DFT results

oxygen interstitial (O_i) in amorphous Ga-Zn oxide with Ga:Zn = 1:1, at a site where it rests at charge 0 as a peroxide ion, with O bonded to Zn at 1.96 Å, Zn at 2.07 Å, and O bonded to Zn at 2.03 Å, Zn at 2.16 Å, Zn at 2.19 Å, Zn at 2.42 Å / HISS (remark: a learned potential made the glass; not checked against measurements, and a related check on crystals missed; a single hole may be bound too weakly; one site in one model; may include the glass's own relaxation; a lower form of another sort isn't counted) / transition level ε(-/0) measured down from the CBM 1.28 eV / transition level ε(2-/-) measured down from the CBM 2.50 eV / transition level ε(-/0) measured from the VBM 2.40 eV / transition level ε(2-/-) measured from the VBM 1.18 eV
an interstitial O2 molecule in amorphous In-Ga-Zn oxide (In:Ga:Zn = 2:1:2), mean over sites beside voids / HSE06 (remark: a learned potential made the glass; not checked against measurements, and a related check on crystals missed) / transition level ε(2-/-) measured down from the CBM 0.36 eV
an O vacancy in amorphous Ga-Zn oxide (Ga:Zn = 1:5), mean over 4 sites with 2 Ga + 1 Zn around the O site / HSE06 (remark: a learned potential made the glass; not checked against measurements; the RPA puts such levels lower in energy) / transition level ε(0/2+) measured down from the CBM 0.31 eV
hydrogen interstitial (H_i) in amorphous Sn-Zn oxide with Sn:Zn = 1:1, structure 3, 155 atoms per cell / r2SCAN (remark: a learned potential made the glass; not checked against measurements; the RPA puts such levels lower in energy) / (+1/-1) transition level below the conduction band minimum (most stable site for each charge state, hydride only for charge -1) -1.18 eV / defect level +1/-1 below EC (positive = below the CBM), with each charge state at its minimum-energy site -0.54 eV
O vacancy occupied by a single H atom in amorphous In-Ga-Sn-O (In:Ga:Sn = 4:1:1), site mean / r2SCAN (remark: a learned potential made the glass; not checked against measurements; the RPA puts such levels lower in energy; some of its traps are shallow in r2SCAN, and may ionise in a larger cell; leaves out sites that trap nothing; at some sites another trap is over 1 eV lower) / transition level ε(-/+) measured down from the CBM -1.06 eV / energy separation EC − ET for the +1/-1 transition, each charge state having made any downhill hop -1.25 eV
O at an interstitial site in a-InGaZnO4, site hosting a peroxide anion at net defect charge 0, cation–O distances 1.88 Å (Ga) and 2.07 Å (Zn) for one atom, 2.00 and 2.22 Å (both Zn) for the other / HISS (remark: a learned potential made the glass; not checked against measurements, and a related check on crystals missed; a single hole may be bound too weakly; one site in one model; includes a lasting rearrangement of the glass; a lower form of another sort isn't counted) / transition level ε(-/0) measured down from the CBM 1.15 eV
ScAl7N8 [Cm], In_Al defect, alloy with ordered site occupancy, 2a crystallographic site with 4 adjacent nitrogen atoms, 1.91 Å away on average / HSE06 (remark: a charge may not be stable; the host's gap may be too narrow) / transition level ε(-/0) measured down from the CBM 0.18 eV / transition level ε(2-/-) measured down from the CBM 0.15 eV
oxygen vacancy in amorphous In–Ga–Zn–O (In:Ga:Zn = 1:3:2), site mean / HISS (remark: a learned potential made the glass; not checked against measurements) / thermodynamic +2/0 transition level measured down from the CBM, both charges on a single site 0.74 eV
O_i in a-In-Ga-Zn-O (In:Ga:Zn = 1:1:2), where the defect of charge 0 is a peroxide species, first O coordinated to Ga at 1.89 and 1.97 Å, second to Zn at 2.10 Å and In at 2.14 Å / r2SCAN (remark: a learned potential made the glass; not checked against measurements, and a related check on crystals missed; a single hole may be bound too weakly; one site in one model; includes a lasting rearrangement of the glass; a lower form of another sort isn't counted; the holes would rather be in the valence band) / transition level ε(2-/-) measured down from the CBM 1.41 eV / transition level ε(2-/-) measured from the VBM -0.01 eV
hydrogen interstitial (H_i) in amorphous In-Si oxide with In:Si = 5:1, structure 1, 155 atoms per cell / HSE06 (remark: a learned potential made the glass; not checked against measurements; the RPA puts such levels lower in energy) / (+1/-1) transition level below the conduction band minimum (most stable site for each charge state, hydride only for charge -1) -0.90 eV / defect level +1/-1 below EC (positive = below the CBM), with each charge state at its minimum-energy site -0.67 eV
Cl on O's site in amorphous In-Ga-Zn oxide (In:Ga:Zn = 1:4:1), at an O site originally bonded to Ga at 1.85 Å, Ga at 1.90 Å, Ga at 2.13 Å, Zn at 2.20 Å / HSE06 (relaxed in HSE06) (remark: a learned potential made the glass; not checked against measurements; one site in one model) / transition level ε(-/+) measured down from the CBM -0.13 eV
chlorine substituting for oxygen in amorphous indium gallium zinc oxide (In:Ga:Zn = 2:3:1), O site, d(Ga–O) = 1.84, 1.87 Å and d(In–O) = 2.07 Å in the defect-free cell / HISS (remark: a learned potential made the glass; not checked against measurements; one site in one model; one of its charges may have a lower form; the ion has left its site, so it's more like an interstitial near a neutral vacancy; includes a lasting rearrangement of the glass) / transition level ε(-/+) measured down from the CBM -0.16 eV
3R-MoS2 [R3m], Si on S's site, on the 3a site with 3 Mo neighbours at a mean 2.40 Å / DD-RSH-CAM (remark: a lower state may be missing) / transition level ε(2-/-) measured down from the CBM 0.34 eV
H_i in a-In-Sn-Zn-O (In:Sn:Zn = 4:1:1), site mean / HSE06 (relaxed in HSE06) (remark: a learned potential made the glass; not checked against measurements; the RPA puts such levels lower in energy; some of its traps are shallow in r2SCAN, and may ionise in a larger cell) / transition level ε(-/+) measured down from the CBM -1.03 eV / energy separation EC − ET for the +1/-1 transition, each charge state having made any downhill hop -1.05 eV
hydrogen interstitial (H_i) in amorphous In-Ti oxide with In:Ti = 5:1, structure 2, 155 atoms per cell / r2SCAN (remark: a learned potential made the glass; not checked against measurements; the RPA puts such levels lower in energy) / (+1/-1) transition level below the conduction band minimum (most stable site for each charge state, hydride only for charge -1) -1.08 eV / defect level +1/-1 below EC (positive = below the CBM), with each charge state at its minimum-energy site -0.73 eV
O2_i molecule in a-In-Ga-Zn-O at an In:Ga:Zn atomic ratio of 3:1:2, mean over sites beside voids / HSE06 (relaxed in HSE06) (remark: a learned potential made the glass; not checked against measurements, and a related check on crystals missed) / transition level ε(-/0) measured down from the CBM 0.49 eV
interstitial O in amorphous Ga-Zn oxide (Ga:Zn = 5:1), at a site where it rests at charge 0 as a peroxide ion, with O bonded to Ga at 1.98 Å, Zn at 2.02 Å, and O bonded to Ga at 1.89 Å, Zn at 2.06 Å / HISS (remark: a learned potential made the glass; not checked against measurements, and a related check on crystals missed; one site in one model; includes a lasting rearrangement of the glass) / transition level ε(2-/0) measured down from the CBM 1.97 eV / transition level ε(2-/0) measured from the VBM 2.46 eV